First-principles data

Cs1 H5 O8 P2 in P1̄, triclinic, -1.5% equibiaxial strain in (100); DFT (r2SCAN); maximum distance from H to its first-shell neighbors: 1.051 angstrom
O8 Se3 Te1 in Pm, monoclinic, +2% uniaxial deformation along [010]; r²SCAN+rVV10; theoretical band gap Eg: 3.7 eV
Ge3 Nb1 O8 in Cmmm, orthorhombic; DFT-PBEsol (remark: doubtful); b-axis lattice constant: 9.776 angstrom
Al6 La1 Mn1 in P4/mmm, tetragonal, ferromagnetic (100) sheets with alternating magnetization; hybrid DFT (HSE06); electronic density of states near the Fermi level (within about 0.4 eV): 0.320 states/eV per atom; maximum site-projected spin moment: 3.404 μ_B